Simulation summary

amorphous HfO2 with 6.7 OH per nm², reaction [C6H5N]H* + Y(MeCp)3 → [C6H5N]Y(MeCp)2* + MeCpH (Y(MeCp)3 = tris(methylcyclopentadienyl)yttrium) at a full inhibitor layer of aniline (bound by aniline + OH* → C6H6N* + H2O; 4.2 per nm²), less one molecule per cell,, 1.19 nm² cell, gas at 10 Pa by transition-state theory on HSE06-D3(BJ)//r2SCAN+rVV10 (remark: not checked against measurements; an unconfirmed saddle; one patch of a glass that a learned potential made; with estimated vibrations) → Arrhenius activation energy referenced to the adsorbed state at 250 °C 2.35 eV, log10 of the rate constant from the adsorbed state in s⁻¹ at 250 °C -11.5, log10 of the rate constant of the reverse reaction in s⁻¹ at 250 °C 3.7, log10 of the reactive sticking coefficient at 250 °C -21.0
clean (111) surface of iridium, reaction Hf(NMe2)4 → C8H23HfN4* + H* (by C-H scission; Hf(NMe2)4 = tetrakis(dimethylamido)hafnium), lateral cell area 1.02 nm², under 10 Pa of gas by transition-state theory on r2SCAN+rVV10 (remark: this method missed its lab check on sticking probabilities; crowded by its periodic images) → Arrhenius activation energy referenced to the adsorbed state at 250 °C 0.52 eV, log10 of the frequency factor for reaction of the adsorbed molecule in s⁻¹ at 250 °C 12.6, log10 of the rate constant from the adsorbed state in s⁻¹ at 250 °C 7.6, log10 of the rate constant of the reverse reaction in s⁻¹ at 250 °C 3.2, log10 of the reactive sticking coefficient at 250 °C 0.0
clean (110) surface of tungsten, reaction ZrCp(NMe2)3 → C11H22N3Zr* + H* (by C-H scission; ZrCp(NMe2)3 = (cyclopentadienyl)tris(dimethylamido)zirconium) at a full inhibitor layer of aniline (bound by aniline → C6H6N* + ½ H2; 2.7 per nm²), less one molecule per cell,, lateral cell area 1.48 nm², under 10 Pa of gas by transition-state theory on optB88-vdW//r2SCAN+rVV10 (remark: not checked against measurements; with estimated vibrations) → Arrhenius activation energy referenced to the adsorbed state at 250 °C 0.75 eV, log10 of the rate constant from the adsorbed state in s⁻¹ at 250 °C 5.8, log10 of the rate constant of the reverse reaction in s⁻¹ at 250 °C 4.3, log10 of the reactive sticking coefficient at 250 °C -3.8
methyl-functionalized amorphous SiO2 (model of SiOCH) with 2.8 Si-CH3/nm² and 1.4 OH/nm², reaction O-H* + NiCp2 → O-Ni(C5H5)* + CpH (NiCp2 = bis(cyclopentadienyl)nickel) at a full inhibitor layer of (dimethylamino)trimethylsilane (bound by SiMe3(NMe2) + H* → SiC3H9* + C2H7N; 0.7 per nm²), lateral cell area 1.45 nm², under 10 Pa of gas by transition-state theory on rev-vdW-DF2//r2SCAN+rVV10 (remark: not checked against measurements; one patch of a glass that a learned potential made; the slab may have a lower form; with estimated vibrations) → Arrhenius activation energy referenced to the adsorbed state at 250 °C 1.17 eV, log10 of the rate constant from the adsorbed state in s⁻¹ at 250 °C 0.4, log10 of the rate constant of the reverse reaction in s⁻¹ at 250 °C 6.8, Ea,des of the gaseous product at 250 °C (Arrhenius) 0.75 eV, log10(k_des/s⁻¹) of the gaseous product at 250 °C 9.6, log10 of the reactive sticking coefficient at 250 °C -11.7
amorphous WO3 with 4.1 OH per nm² (a model of tungsten's native oxide), carrying the product of O-H* + Mo(NMe2)4 → O-Mo(NMe2)3* + HNMe2, reaction Mo(NMe2)3* + H2 → MoH(NMe2)2* + HNMe2, lateral cell area 1.46 nm², under 10 Pa of gas by transition-state theory on r2SCAN+rVV10 (remark: not checked against measurements; one patch of a glass that a learned potential made; the precursor's own reaction is doubtful) → Arrhenius activation energy referenced to the adsorbed state at 250 °C 0.91 eV, log10 of the frequency factor for reaction of the adsorbed molecule in s⁻¹ at 250 °C 9.9, log10 of the rate constant from the adsorbed state in s⁻¹ at 250 °C 1.1, log10 of the rate constant of the reverse reaction in s⁻¹ at 250 °C 4.7, Ea,des of the gaseous product at 250 °C (Arrhenius) 0.97 eV, base-10 logarithm of the Arrhenius A factor for release of the gaseous product from the surface, in s⁻¹, at 250 °C 17.3
clean (111) surface of copper, reaction [C6H6N]* + AlCl3 → Cl* + [C6H6N]AlCl2 at a full inhibitor layer of aniline (bound by aniline → C6H6N* + ½ H2; 5.4 per nm²), less one molecule per cell,, lateral cell area 1.48 nm², under 10 Pa of gas by transition-state theory on optB88-vdW//r2SCAN+rVV10 (remark: not checked against measurements; a lower path may exist; with estimated vibrations) → Arrhenius activation energy referenced to the adsorbed state at 250 °C 1.20 eV, log10 of the rate constant from the adsorbed state in s⁻¹ at 250 °C 1.5, log10 of the reactive sticking coefficient at 250 °C -5.6
bare (100) face of TiN, reaction [C4H9S]* + Si2Cl6 → Cl* + [C4H9S]Si(SiCl3)Cl2 at a full inhibitor layer of butanethiol (bound by BuSH → C4H9S* + ½ H2; 5.6 per nm²), lateral cell area 1.78 nm², under 10 Pa of gas by transition-state theory on optB88-vdW//r2SCAN+rVV10 (remark: not checked against measurements; from a constrained structure, not a true saddle; the reference layer relaxed to a lower form; the top may be a constrained point on the way into the layer; with estimated vibrations) → Arrhenius activation energy referenced to the adsorbed state at 400 °C 3.42 eV, log10 of the rate constant from the adsorbed state in s⁻¹ at 400 °C -13.8, log10 of the reactive sticking coefficient at 400 °C -27.7
clean (0001) surface of cobalt, reaction CoCp2 → C10H9Co* + H* (by C-H scission; CoCp2 = bis(cyclopentadienyl)cobalt) at a full inhibitor layer of aniline (bound by aniline → C6H6N* + ½ H2; 2.0 per nm²), less one molecule per cell,, lateral cell area 1.47 nm², under 10 Pa of gas by transition-state theory on optB88-vdW//r2SCAN+rVV10 (remark: not checked against measurements; an unconfirmed saddle; with estimated vibrations) → Arrhenius activation energy referenced to the adsorbed state at 250 °C 0.23 eV, log10 of the reactive sticking coefficient at 250 °C 0.0
clean (0001) surface of ruthenium, reaction Hf(NMe2)4 → C8H23HfN4* + H* (by C-H scission; Hf(NMe2)4 = tetrakis(dimethylamido)hafnium) at a full inhibitor layer of (diethylamino)trimethylsilane (bound by SiMe3(NEt2) → SiC7H18N* + ½ H2; 1.9 per nm²), less one molecule per cell,, lateral cell area 1.57 nm², under 10 Pa of gas by transition-state theory on optB88-vdW//r2SCAN+rVV10 (remark: not checked against measurements; an unconfirmed saddle; with estimated vibrations) → Arrhenius activation energy referenced to the adsorbed state at 250 °C 0.44 eV, log10 of the rate constant from the adsorbed state in s⁻¹ at 250 °C 8.8, log10 of the rate constant of the reverse reaction in s⁻¹ at 250 °C 5.2, log10 of the reactive sticking coefficient at 250 °C 0.0
AlN(0001), with NH2 on three in four of the top Al atoms and NH3 on the rest, carrying the product of N-H* + MoCp2H2 → N-MoH2(C5H5)* + CpH, reaction MoH2(C5H5)* + H2 → MoH3* + CpH, lateral cell area 1.00 nm², under 10 Pa of gas by transition-state theory on HSE06-D3(BJ)//r2SCAN+rVV10 (remark: not checked against measurements; a higher saddle may lie on the way; a spin crossing wasn't calculated; the polar slab has an unscreened field; the precursor's own reaction is doubtful) → Arrhenius activation energy referenced to the adsorbed state at 250 °C 1.34 eV, log10 of the rate constant from the adsorbed state in s⁻¹ at 250 °C -3.0, log10 of the rate constant of the reverse reaction in s⁻¹ at 250 °C 0.7, log10 of forward reaction events per site per second at 250 °C, disregarding the reverse reaction -10.7
bare c-TaN(100) (distorted), reaction HfCpCl3 → C5H4Cl3Hf* + H* (by C-H scission, on the surface's metal atoms; HfCpCl3 = trichloro(cyclopentadienyl)hafnium), lateral cell area 1.54 nm², under 10 Pa of gas by transition-state theory on rev-vdW-DF2//r2SCAN+rVV10 (remark: this method missed its lab check on sticking probabilities; its electronic state is in doubt; the ideal slab's distortion is peculiar to this cell; with estimated vibrations) → Arrhenius activation energy referenced to the adsorbed state at 250 °C 0.95 eV, log10 of the rate constant from the adsorbed state in s⁻¹ at 250 °C 3.4
clean (110) surface of molybdenum, reaction [C7H5O2]* + MoO2Cl2 → Cl* + [C7H5O2]MoO2Cl* at a full inhibitor layer of benzoic acid (bound by PhCOOH → C7H5O2* + ½ H2; 2.0 per nm²), lateral cell area 1.54 nm², under 10 Pa of gas by transition-state theory on optB88-vdW//r2SCAN+rVV10 (remark: not checked against measurements; a lower path may exist; from a constrained structure, not a true saddle; the top may be a constrained point on the way into the layer; with estimated vibrations) → Arrhenius activation energy referenced to the adsorbed state at 400 °C 1.32 eV, log10 of the rate constant from the adsorbed state in s⁻¹ at 400 °C 3.3, log10 of the rate constant of the reverse reaction in s⁻¹ at 400 °C 9.8, log10 of forward reaction events per site per second at 400 °C, disregarding the reverse reaction 2.6
bare (110) face of NiAl, reaction Hf(MeCp)2Me(OMe) → C14H19HfO* + H* (by C-H scission; Hf(MeCp)2Me(OMe) = methoxo(methyl)bis(methylcyclopentadienyl)hafnium), lateral cell area 0.92 nm², under 10 Pa of gas by transition-state theory on optB88-vdW//r2SCAN+rVV10 (remark: r2SCAN+rVV10 missed its lab check on sticking probabilities) → Arrhenius activation energy referenced to the adsorbed state at 250 °C 1.04 eV, log10 of the rate constant from the adsorbed state in s⁻¹ at 250 °C 2.7, log10 of the rate constant of the reverse reaction in s⁻¹ at 250 °C 6.2, log10 of the reactive sticking coefficient at 250 °C -5.7
Si(110) covered by a monolayer of hydrogen (one atom bound to each uppermost Si), reaction Si-H* + HfCp(NMe2)3 → Si-Hf(C5H5)(NMe2)2* + HNMe2 (HfCp(NMe2)3 = (cyclopentadienyl)tris(dimethylamido)hafnium), lateral cell area 1.25 nm², under 10 Pa of gas by transition-state theory on optB88-vdW//r2SCAN+rVV10 (remark: r2SCAN+rVV10 missed its lab check on sticking probabilities; a higher saddle may lie on the way) → Arrhenius activation energy referenced to the adsorbed state at 250 °C 0.71 eV, log10 of the rate constant from the adsorbed state in s⁻¹ at 250 °C 5.5, log10 of the reactive sticking coefficient at 250 °C -6.6
amorphous TiO2 surface with OH groups at a density of 4.1 nm⁻², following the adsorption step Ru(PhEt)(Et-chd) + O-H* → O-Ru(PhEt)(Et-chd·H)*, reaction Ru(PhEt)(Et-chd·H)* + H2 → RuH(PhEt)(Et-chd·H)* + H* (with that H on an atom that held the fragment), lateral cell area 1.46 nm², under 10 Pa of gas by transition-state theory on r2SCAN+rVV10 (remark: not checked against measurements; a lower path may exist; one patch of a glass that a learned potential made; the precursor's own reaction is doubtful; with estimated vibrations) → Arrhenius activation energy referenced to the adsorbed state at 250 °C 1.23 eV, log10 of forward reaction events per site per second at 250 °C, disregarding the reverse reaction -7.6
clean C54-TiSi2(001), reaction C4H12NSi* + H2O → C4H13NSi + OH* at a full inhibitor layer of bis(dimethylamino)dimethylsilane (bound by SiMe2(NMe2)2 → SiC4H12N* + C2H6N*; 1.3 per nm²), lateral cell area 1.57 nm², under 10 Pa of gas by transition-state theory on optB88-vdW//r2SCAN+rVV10 (remark: r2SCAN+rVV10 missed its lab check on layers' densities and losses; the slab has a lower form) → Arrhenius activation energy referenced to the adsorbed state at 250 °C 0.38 eV, log10 of the rate constant from the adsorbed state in s⁻¹ at 250 °C 8.8, log10 of the rate constant of the reverse reaction in s⁻¹ at 250 °C 2.1, Ea,des of the gaseous product at 250 °C (Arrhenius) 1.22 eV, log10(k_des/s⁻¹) of the gaseous product at 250 °C 7.4, log10 of the reactive sticking coefficient at 250 °C -1.1
amorphous Si3N4 with 4.3 NH2 and 4.3 NH per 100 Å² of surface, reaction N-H* + Hf(NMe2)4 → N-Hf(NMe2)3* + HNMe2 (Hf(NMe2)4 = tetrakis(dimethylamido)hafnium) at a full inhibitor layer of phenol (bound by phenol → C6H5O* + H*; 1.7 per nm²), less one molecule per cell,, lateral cell area 1.16 nm², under 10 Pa of gas by transition-state theory on rev-vdW-DF2//r2SCAN+rVV10 (remark: not checked against measurements; its edge-sharing tetrahedra may be unusually reactive; one patch of a glass that a learned potential made; the slab has a lower form; with estimated vibrations) → Arrhenius activation energy referenced to the adsorbed state at 250 °C 0.42 eV, log10 of the rate constant from the adsorbed state in s⁻¹ at 250 °C 9.0, log10 of the rate constant of the reverse reaction in s⁻¹ at 250 °C 9.7, log10 of the reactive sticking coefficient at 250 °C -5.0
hexagonal-phase La2O3(0001) hydroxylated to 10.0 OH groups/nm², reaction Ru(tmm)(CO)3 → RuC7H6O3* (in which the surface's O-H bond parts; Ru(tmm)(CO)3 = tricarbonyl(trimethylenemethane)ruthenium) at a full inhibitor layer of butanethiol (bound by BuSH + OH* → C4H9S* + H2O; 5.8 per nm²), lateral cell area 1.20 nm², under 10 Pa of gas by transition-state theory on r2SCAN+rVV10 (remark: not checked against measurements; from a constrained structure, not a true saddle; the slab has a lower form; the surface has many forms, and lower ones may exist; with estimated vibrations) → Arrhenius activation energy referenced to the adsorbed state at 250 °C 5.55 eV, log10 of the frequency factor for reaction of the adsorbed molecule in s⁻¹ at 250 °C 12.3, log10 of the rate constant from the adsorbed state in s⁻¹ at 250 °C -41.2, log10 of the reactive sticking coefficient at 250 °C -56.3
pristine NiSi(010) in the Pnma setting, where b is the smallest lattice parameter, reaction Ru(dmbd)(CO)3 → C9H9O3Ru* + H* (by C-H scission; Ru(dmbd)(CO)3 = tricarbonyl(2,3-dimethylbutadiene)ruthenium), lateral cell area 1.13 nm², under 10 Pa of gas by transition-state theory on optB88-vdW//r2SCAN+rVV10 (remark: r2SCAN+rVV10 missed its lab check on sticking probabilities; a lower path may exist; a lower, reacted state exists; includes a rearrangement of the surface; the slab has a lower form) → Arrhenius activation energy referenced to the adsorbed state at 250 °C 1.20 eV, log10 of the rate constant from the adsorbed state in s⁻¹ at 250 °C 2.9
w-CoO(0001) with a bridging OH density of 5.7 × 10¹⁴ cm⁻² (Co native oxide model), reaction C4H9S* + H2O → BuSH + OH* at a full inhibitor layer of butanethiol (bound by BuSH + OH* → C4H9S* + H2O; 5.7 per nm²), lateral cell area 1.40 nm², under 10 Pa of gas by transition-state theory on optB88-vdW//r2SCAN+rVV10 (remark: r2SCAN+rVV10 missed its lab check on layers' densities and losses; includes a rearrangement of the surface; may be too slow, as its settled product isn't used; this method nearly closes the oxide's gap) → Arrhenius activation energy referenced to the adsorbed state at 250 °C 0.16 eV, log10 of the rate constant from the adsorbed state in s⁻¹ at 250 °C 11.4
native-oxide model for ruthenium consisting of a disordered RuO2 layer on Ru(0001) with 3.8 OH per square nanometre, reaction Ru(EtCp)2 → C14H17Ru* + H* (by C-H scission; Ru(EtCp)2 = bis(ethylcyclopentadienyl)ruthenium) at a full inhibitor layer of acetic acid (bound by AcOH + OH* → C2H3O2* + H2O; 3.8 per nm²), less one molecule per cell,, lateral cell area 1.57 nm², under 10 Pa of gas by transition-state theory on optB88-vdW//r2SCAN+rVV10 (remark: not checked against measurements; from a constrained structure, not a true saddle; its electronic state is in doubt; one patch of a glass that a learned potential made; the reference layer relaxed to a lower form; with estimated vibrations) → Arrhenius activation energy referenced to the adsorbed state at 250 °C 1.63 eV, log10 of the rate constant from the adsorbed state in s⁻¹ at 250 °C -2.1, log10 of the rate constant of the reverse reaction in s⁻¹ at 250 °C 6.5, log10 of forward reaction events per site per second at 250 °C, disregarding the reverse reaction -6.5
amorphous MoO3 with 4.1 OH/nm² (model of the native oxide on Mo), reaction Mo(MeCp)(CO)2(NO) → Mo(MeCp)(CO)(NO)* + CO (Mo(MeCp)(CO)2(NO) = dicarbonyl(methylcyclopentadienyl)(nitrosyl)molybdenum), lateral cell area 1.46 nm², under 10 Pa of gas by transition-state theory on rev-vdW-DF2//r2SCAN+rVV10 (remark: this method missed its lab check on sticking probabilities; an upper limit; from a constrained structure, not a true saddle; one patch of a glass that a learned potential made; with estimated vibrations) → Arrhenius activation energy referenced to the adsorbed state at 250 °C 0.61 eV, log10 of the rate constant from the adsorbed state in s⁻¹ at 250 °C 6.0, log10 of the reactive sticking coefficient at 250 °C -5.5
bare Si0.5Ge0.5(100), with buckled dimers (p(2×2)), reaction SiCl4 → SiCl3* + Cl*, 1.22 nm² cell, gas at 10 Pa by transition-state theory on optB88-vdW//r2SCAN+rVV10 (remark: r2SCAN+rVV10 missed its lab check on sticking probabilities; a lower path may exist; one random arrangement of the alloy; the saddle covers only part of the step) → Arrhenius activation energy referenced to the adsorbed state at 250 °C 0.42 eV
H-terminated Ge(100)-(2×1), one H per surface dimer atom, reaction Ge-H* + HfCl4 → Ge-Cl* + HfHCl3, lateral cell area 1.28 nm², under 10 Pa of gas by transition-state theory on r2SCAN+rVV10 (remark: this method missed its lab check on sticking probabilities) → Arrhenius activation energy referenced to the adsorbed state at 250 °C 1.22 eV, log10 of the frequency factor for reaction of the adsorbed molecule in s⁻¹ at 250 °C 12.2, log10 of the rate constant from the adsorbed state in s⁻¹ at 250 °C 0.4, log10 of the rate constant of the reverse reaction in s⁻¹ at 250 °C 11.0, log10 of the reactive sticking coefficient at 250 °C -12.0